DFT results

Cd4MgS3TeSe (Cm) by HSE06 hybrid DFT -> ΔE_mix vs. Cm Cd4MgS3Te2 and Cm Cd4MgS3Se2 6.372 meV atom⁻¹
Pb2AuI7 (P-1), neutral vacant Pb site (VPb), supercell size: 30 atoms by HSE06 hybrid DFT -> computed energy gap between occupied and unoccupied states 1.435 eV
HgZn3S4 (Pm), neutral S interstitial, 32-atom cell, from the pure elements by r2SCAN meta-GGA -> formation enthalpy 1.9 eV
Cd2Zn2S3Se (Fmm2), Cu substitutional on Zn (CuZn), with 10% copper by r2SCAN+rVV10 -> total magnetic moment per cell 0.999 μ_B, max. atomic spin moment ms 0.401 μ_B
Pd2AgSn2 (P-3m1) by DFT (PBEsol) -> average DOS within approximately ±0.4 eV of the Fermi level 0.303 states/eV per atom
NiTi (Pnma), (010) facet, slab thickness = 6.1 Å by HSE06 hybrid DFT (remark: doubtful: it includes the strain energy of another functional's geometry) -> surface formation energy 2.4 J m-2
Nb3VS6 (P6_322), Mn substitutional on vanadium (Mn_V), 1 out of 4 by HSE06 hybrid DFT -> total magnetic moment per cell 10.58 μ_B, max. atomic spin moment ms 4.250 μ_B
MgPb4Se5 (C2/m), (010) facet, slab thickness = 8.4 Å by HSEsol (remark: doubtful: it includes the strain energy of another functional's geometry) -> surface formation energy 0.3 J m-2
InAl5P6 (C222), neutral P vacancy (next to 4 Al), 24-atom cell by r2SCAN meta-GGA -> total magnetic moment per cell 1 μ_B, max. atomic spin moment ms 0.072 μ_B
RuPt5 (P4/mmm) by SevenNet-l3i5 (machine-learned potential) -> elastic tensor component C44 60.44 GPa, Poisson's ratio (Hill) 0.392, longitudinal wave velocity of the polycrystalline aggregate 4.074 km s⁻¹, S-wave velocity of the polycrystalline material 1.720 km s⁻¹, Debye temperature derived from elastic moduli 232.3 K
PdCu4Sb (F-43m), neutral vacant Sb site (VSb), 24-atom host supercell, chemical potentials taken from the elemental phases by SevenNet-0 (machine-learned potential) -> formation enthalpy 1.3 eV
Pd7Au5 (C2/m), (100) facet, slab thickness = 12.8 Å by GAM -> average DOS within approximately ±0.2 eV of the Fermi level 1.163 states/eV per atom
Ni6AuIn4Bi (P-6m2), Sn substitutional on In (SnIn) (site 2 of 3), 1 out of 12 by DFT (PBEsol) -> average DOS within approximately ±0.4 eV of the Fermi level 0.555 states/eV per atom
Cs2GeBr6 (Fm-3m), (110) surface, 3.8 Å film by r2SCAN meta-GGA -> surface formation energy 0.1 J m-2
NbVI6 (P-31m), neutral Cu interstitial defect (Cu_i), supercell size: 24 atoms by r2SCAN+D3(BJ) -> displacement d_max of the most displaced host atom 0.067 Å
Mn4AlSnC2 (P-6m2), (11-20) facet, slab thickness = 4.4 Å by r2SCAN meta-GGA (remark: not the ground state) -> average DOS within approximately ±0.2 eV of the Fermi level 0.408 states/eV per atom, electron spin polarization in an energy window around EF -17.42 %, max. atomic spin moment ms 3.182 μ_B
CaAg4P2 (Cmmm) by DFT (PBEsol) -> average DOS within approximately ±0.4 eV of the Fermi level 0.251 states/eV per atom, isotropic shear modulus μ (Hill approximation) 31.01 GPa, E_VRH 84.00 GPa, Poisson's ratio (Hill) 0.354
Rb2GeF6 (P6_3mc), neutral Rb interstitial (Rb_i), supercell size: 36 atoms by LC-ωPBE -> computed largest energy gap near the Fermi level 6.872 eV, computed energy gap between occupied and unoccupied states 4.085 eV, max. atomic spin moment ms 0.297 μ_B
Pd2Ni (C2/m), Au substituting for Pd (12-fold site), 1 in 24 by DFT (PBEsol) -> average DOS within approximately ±0.4 eV of the Fermi level 1.528 states/eV per atom, electron spin polarization in an energy window around EF -46.40 %, total magnetic moment per cell 16.18 μ_B, max. atomic spin moment ms 0.882 μ_B
NiCuSn2 (P-3m1) by BLYP -> average DOS within approximately ±0.4 eV of the Fermi level 0.406 states/eV per atom
Zr3TiS8, As substitutional on S (AsS) (next to 1 Ti and 2 Zr) in a sheet, 1 out of 24 by HSE06 hybrid DFT (remark: doubtful: the k-mesh, or the interpolation on it, may be too coarse) -> work function φ 6.4 eV
V6RuCo (Pm-3), Ir substituting for Co, 1 in 4 by DFT (PBEsol) -> average DOS within approximately ±0.4 eV of the Fermi level 0.884 states/eV per atom
Co8Cu (I4/mmm), (001) surface, 3.5 Å film by DFT (PBEsol) -> average DOS within approximately ±0.2 eV of the Fermi level 1.069 states/eV per atom, electron spin polarization in an energy window around EF -66.99 %, max. atomic spin moment ms 1.793 μ_B
HfNb2Mo8 (C2/m), Pb substitutional on Nb (PbNb), with 16.7% lead by HSE06 hybrid DFT -> average DOS within approximately ±0.4 eV of the Fermi level 0.477 states/eV per atom
ScZr4N4 (I4/m), (001) facet, slab thickness = 9.1 Å by r2SCAN meta-GGA -> surface formation energy 1.6 J m-2
Sn7ZnO8 (Amm2), Al substitutional on Sn (AlSn) (site 2 of 5), 1 out of 14 by r2SCAN+D3(BJ) -> energy of substitution -1.5 eV
Ru2GeSi (Fm-3m) by PET-OMat-S (machine-learned potential) -> cell volume per atom 13 Å^3/atom
MoIr5 (C2/m) by r2SCAN+D3(BJ)-ATM -> cell volume per atom 14 Å^3/atom
La3YAu4Ge4 (C2/m) by r2SCAN meta-GGA -> average distance between La and its 12 nearest neighbours 3.298 Å, average distance between Y and its 12 nearest neighbours 3.235 Å
Au13Ag3 (Amm2), neutral vacant Ag site (VAg) (next to 2 Ag and 10 Au), supercell size: 32 atoms by DFT (PBEsol) -> average DOS within approximately ±0.4 eV of the Fermi level 0.276 states/eV per atom
Ni2AuIn2 (P3m1), Pd substitutional on Au (PdAu) (6-fold site), 1 out of 6 by r2SCAN meta-GGA -> lattice constant a 4.299 Å, lattice parameter c 10.53 Å, mean distance between the dopant and its 6 nearest neighbours 2.604 Å, lattice volume change on a per-atom basis -0.549 %
In3GaSb4 (Pmm2) by r2SCAN meta-GGA -> lattice constant a 4.571 Å, b-axis length 9.136 Å, lattice parameter c 6.433 Å